Simulation summary

At the PBE0-D3(BJ) on r2SCAN+rVV10 geometries level, the reaction Zn-O + NH3 → Zn-NH2 + H-O of one molecule with one Zn-O bond in ZnSnO$_{3}$ with an amorphous structure (for cleavage of an individual 1.92 Å Zn–O bond chosen for a low-lying transition state, target Zn bearing 4 O, departing O shared by 2 Zn and 1 Sn at 123° and 125° to that bond) (remark: barely checked against measurements; a learned potential made the glass; other bonds change too; probably about 0.2 eV too low, to judge by coupled cluster on molecules; the search is unsure in glasses with a metal; the attacked bond doesn't fully break) shows a transition-state energy (relative to the free gas and the empty glass) of 0.89 eV.